Calculated properties

Compound & Case & Method & Remark & Shift in the O K-edge absorption threshold with respect to the same atom without the defect [eV] & Defect-induced shift of the same atom's O K-edge absorption centroid [eV] \\
\hline
amorphous InGaZnO4 of low density (4.75 g/cm³) & O atom (of a hydroxyl; neighbours In at 2.12 Å (which has 5 O), In at 2.40 Å (5 O); H at 0.979 Å; 0.98 Å from the defect) at interstitial H (charge +1; as a hydroxyl; nearest metals In at 2.6 Å, In at 2.6 Å, In at 3.0 Å, Ga at 3.0 Å and Zn at 3.3 Å) & LAK with a full core hole on r2SCAN geometries & such values missed their lab check; a learned potential made the glass & 1.78 & 0.70 \\